Crystal; Space group; Theory; Bulk resistivity times mean free path along the axis where the product is largest [×10⁻¹⁶ Ω m²]
orthorhombic Hf2CuGa; Amm2, orthorhombic; DFT-r2SCAN; 18.9